Task: estimate the DFT (LDA) result for the rhombohedral MnFe2Ni2(0001) surface (space group R-3m) (film 4.0 angstroms in thickness).
Answer: near-Fermi-level density of states (DOS, window half-width ≈ 0.2 eV) 1.490 states/eV per atom, near-EF spin polarization -80.70 % and largest on-site spin moment 3.315 μB

Q: What does r²SCAN+rVV10 give for tetragonal HfRuNiSi2 (space group I-4m2)?
A: The near-Fermi-level density of states (DOS, window half-width ≈ 0.2 eV) is 0.420 states/eV per atom.

Task: estimate the hybrid DFT (HSE06) result for the (100) surface of TiNi5Cu2 (space group I4/mmm) (3.6 Å film).
Answer: near-Fermi-level density of states (DOS, window half-width ≈ 0.2 eV) 0.425 states/eV per atom

Task: estimate the MS-PBEl result for a (001) film of ZrIr2Si (about 10 Å thick (on the ordered crystal's own axes)).
Answer: near-Fermi-level density of states (DOS, window half-width ≈ 0.2 eV) 0.610 states/eV per atom

Task: estimate the DFT (PBEsol) result for Tm2Ni2Al (space group Immm).
Answer: near-Fermi-level density of states (DOS, window half-width ≈ 0.2 eV) 3.961 states/eV per atom, near-EF spin polarization -82.98 % and largest on-site spin moment 1.355 μB

Q: What does DFT (r2SCAN) give for TiNi4Cu3 (space group I4/mmm)?
A: The near-Fermi-level density of states (DOS, window half-width ≈ 0.2 eV) is 0.616 states/eV per atom.

Task: estimate the r²SCAN+D3(BJ)-ATM result for the monoclinic Ag8In3(110) surface (space group C2/m) (film 11.2 angstroms in thickness).
Answer: near-Fermi-level density of states (DOS, window half-width ≈ 0.2 eV) 0.289 states/eV per atom

Q: What does r²SCAN+rVV10 give for the tetragonal Ta7Mo(100) surface (space group I4/mmm) (film 4.6 angstroms in thickness)?
A: The near-Fermi-level density of states (DOS, window half-width ≈ 0.2 eV) is 1.329 states/eV per atom.

Task: estimate the mTASK result for the (10-10) surface of In2AlPAs2 (space group P-3m1) (13.4 Å film).
Answer: near-Fermi-level density of states (DOS, window half-width ≈ 0.2 eV) 0.196 states/eV per atom

Task: estimate the r²SCAN+rVV10 result for the (11-20) surface of Hf2PdNi3Al2 (space group P3m1) (8.2 Å film).
Answer: near-Fermi-level density of states (DOS, window half-width ≈ 0.2 eV) 0.601 states/eV per atom

Q: What does DFT (PBEsol) give for the hexagonal Zr2SbP(11-20) surface (space group P63/mmc) (film 5.7 angstroms in thickness) (remark: doubtful)?
A: The near-Fermi-level density of states (DOS, window half-width ≈ 0.2 eV) is 0.275 states/eV per atom.

Task: estimate the DFT (LDA) result for rhombohedral V3Mo2 (space group R-3m).
Answer: near-Fermi-level density of states (DOS, window half-width ≈ 0.2 eV) 0.837 states/eV per atom

Task: estimate the DFT (r2SCAN) result for the (100) surface of Zn7Al (space group I4/mmm) (3.9 Å film).
Answer: near-Fermi-level density of states (DOS, window half-width ≈ 0.2 eV) 0.416 states/eV per atom

Q: What does hybrid DFT (HSE06) give for the (010) surface of FeIr3Zn2 (space group Cmmm) (12.7 Å film)?
A: The near-Fermi-level density of states (DOS, window half-width ≈ 0.2 eV) is 0.344 states/eV per atom, the near-EF spin polarization is -4.04 % and the largest on-site spin moment is 3.683 μB.

Q: What does hybrid DFT (HSE06) give for the (110) surface of WPd4Au (space group Pmmm) (6.8 Å film)?
A: The near-Fermi-level density of states (DOS, window half-width ≈ 0.2 eV) is 0.440 states/eV per atom.

Task: estimate the hybrid DFT (HSE06) result for the trigonal BaLa2Co(11-20) surface (space group P-3m1) (film 10.1 angstroms in thickness).
Answer: near-Fermi-level density of states (DOS, window half-width ≈ 0.2 eV) 0.999 states/eV per atom

Task: estimate the hybrid DFT (HSE06) result for Ba2CuZn (space group P63/mmc).
Answer: near-Fermi-level density of states (DOS, window half-width ≈ 0.2 eV) 0.726 states/eV per atom

Q: What does DFT (r2SCAN) give for the (10-10) surface of Ti2ZnN (space group P63/mmc) (10.3 Å film)?
A: The near-Fermi-level density of states (DOS, window half-width ≈ 0.2 eV) is 0.612 states/eV per atom.

Q: What does HSE12s give for tetragonal Ni8P (space group I4/mmm) (remark: doubtful: the run may have ended in a false, metastable or unconverged electronic or spin state)?
A: The near-Fermi-level density of states (DOS, window half-width ≈ 0.2 eV) is 0.249 states/eV per atom, the near-EF spin polarization is -0.01 % and the largest on-site spin moment is 0.874 μB.

Q: What does mBEEF give for hexagonal ScAuGa (space group P63/mmc)?
A: The near-Fermi-level density of states (DOS, window half-width ≈ 0.2 eV) is 0.496 states/eV per atom.

Q: What does DFT (PBEsol) give for the (10-11) surface of Pt2AuSn4 (space group R-3m) (11.3 Å film)?
A: The near-Fermi-level density of states (DOS, window half-width ≈ 0.2 eV) is 0.318 states/eV per atom.

Task: estimate the hybrid DFT (HSE06) result for the tetragonal FeAlGe(001) surface (space group P4/nmm) (film 10.9 angstroms in thickness).
Answer: near-Fermi-level density of states (DOS, window half-width ≈ 0.2 eV) 0.389 states/eV per atom

Task: estimate the HSE12s result for the tetragonal LaRhGa(100) surface (space group P4/nmm) (film 4.3 angstroms in thickness).
Answer: near-Fermi-level density of states (DOS, window half-width ≈ 0.2 eV) 0.877 states/eV per atom

Task: estimate the hybrid DFT (HSE06) result for tetragonal ErFe2B2 (space group I4/mmm).
Answer: near-Fermi-level density of states (DOS, window half-width ≈ 0.2 eV) 0.933 states/eV per atom, near-EF spin polarization -77.45 % and largest on-site spin moment 2.545 μB